First-principles data

We ran PW91 on Ca3NAs (Pnma) and found that its mean electron mass is 0.33 electron masses.

We ran GGA-PBE on tetragonal InAlO3 (I4/mcm) and found that its mean electron mass is 0.22 electron masses.

We ran PBEsol+D3 on Sn3GeSi2N8 (Pm) (+1% uniaxial strain along [001]) and found that its mean electron mass is 0.24 electron masses.

We ran GGA-PBEsol on a nanosheet of hafnium(IV) sulfide (HfS2) and found that its mean electron mass is 0.39 electron masses.

When rock-salt RbH (Fm-3m) is calculated with AM05, the mean electron mass is 0.47 electron masses.

When monoclinic Ge4SSe2Te (Cm) is calculated with GGA-PBEsol (remark: doubtful: the gap is so narrow that the bands may be inverted), the mean electron mass is 0.18 electron masses.

We ran WC on elpasolite Cs2LiYCl6 (Fm-3m) and found that its mean electron mass is 1.20 electron masses.

We ran GGA-PBE on tetragonal TaSbO5 (I4mm) and found that its mean electron mass is 0.98 electron masses.

When hexagonal GaAl2N3 (P6_3mc) is calculated with PBE+D4, the mean electron mass is 0.25 electron masses.

When tetragonal Mg2CdHg2Te5 (I-4m2) is calculated with GGA-PBE, the mean electron mass is 0.07 electron masses.

When In4AlP5 (R3m) (+2.4% biaxial strain in the (10-10) plane) is calculated with GGA-PBEsol, the mean electron mass is 0.05 electron masses.

When rhombohedral Na2CdSe2O6 (R-3m) is calculated with LDA, the mean electron mass is 0.64 electron masses.